Simulation summary

Calculations on an N vacancy (charge -1; 3.4 Å into the amorphous Si3N4 from the interface at the Ga face (0001) of GaN; nearest its centre are Si at 1.3 Å, Si at 1.7 Å and Si at 1.8 Å) in a stack of Si3N4 on the polar faces of GaN with PBEsol on HSE06 geometries (remark: atoms' shifts narrowly missed their lab check; one small model of the interface) yield a defect-induced ΔEB(Si 2p) (initial state, one atom 3.5 Å from the defect center, higher of 2 distinct values there) of -0.39 eV.